Simulation summary

Within r2SCAN+rVV10, EtOH adsorbed on fluorinated wurtzite ZnO(0001), with 5.6 bridging F per nm² (coverage 0.92 per nm², intact) (remark: the slab has an unscreened polarization field; a bond of the surface opens) is found to have an adsorbate charge state from Bader charge analysis (net charge, electron gain negative) of 0.06 e and an adsorption-induced change in vacuum level, ΔE_vac of -0.28 eV.

Within r2SCAN+rVV10, SiH2(NEt2)2 adsorbed on bare bixbyite In2O3(111) (coverage 0.56 per nm², intact) (remark: at best metastable, as a reacted form is lower in r2SCAN+rVV10) is found to have an adsorbate charge state from Bader charge analysis (net charge, electron gain negative) of 0.30 e and an adsorption-induced change in vacuum level, ΔE_vac of -0.56 eV.

Within r2SCAN+rVV10, PH3 adsorbate on the clean (0001) surface of rhenium (0.95 intact molecules per nm²) (remark: at best metastable, as a reacted form is lower in r2SCAN+rVV10) is found to have an adsorbate charge state from Bader charge analysis (net charge, electron gain negative) of 0.06 e and a ΔΦ of -0.59 eV.

Ti(HN(CH3)2)(N(CH3)2)Cp(NH) adsorbed on N/Ti-terminated TiN(100) was studied in rev-vdW-DF2 (remark: some starts fell apart, so it may be short-lived), where its sum of net atomic Bader charges over the adsorbate equals -0.48 e, its ΔΦ (after minus before adsorption) at one adsorbate per 1.34 nm² equals -0.78 eV and its highest adsorbate normal-mode frequency (harmonic approximation) equals 3390 cm^-1.